DFT results

| compound | space group | theory | result |
|---|---|---|---|
| NiCuAu4 | #12 | r²SCAN | main component Vzz of the EFG tensor at Ni -4.95 ×10²¹ V/m²; EFG asymmetry parameter η at the Ni site 0.10; Ni quadrupolar coupling magnitude 19.4 MHz; highest-frequency Ni NQR line 9.71 MHz; main component Vzz of the EFG tensor at Cu -2.00 ×10²¹ V/m²; EFG asymmetry parameter η at the Cu site 0.43 |
| SrAgGa2Sn | #44 | r²SCAN | main component Vzz of the EFG tensor at Sr 1.73 ×10²¹ V/m²; EFG asymmetry parameter η at the Sr site 0.29; Sr quadrupolar coupling magnitude 12.8 MHz; highest-frequency Sr NQR line 2.11 MHz; main component Vzz of the EFG tensor at Ag -5.43 ×10²¹ V/m²; EFG asymmetry parameter η at the Ag site 0.01 |
| USCl9 | #19 | r2SCAN+rVV10 | main component Vzz of the EFG tensor at S -16.0 ×10²¹ V/m²; EFG asymmetry parameter η at the S site 0.00; S quadrupolar coupling magnitude 26.9 MHz; highest-frequency S NQR line 13.4 MHz |
| CoPt9In2 | #123 | r²SCAN | main component Vzz of the EFG tensor at Co -3.70 ×10²¹ V/m²; EFG asymmetry parameter η at the Co site 0.00; Co quadrupolar coupling magnitude 37.6 MHz; highest-frequency Co NQR line 8.06 MHz; main component Vzz of the EFG tensor at In 1.00 ×10²¹ V/m²; EFG asymmetry parameter η at the In site 0.00 |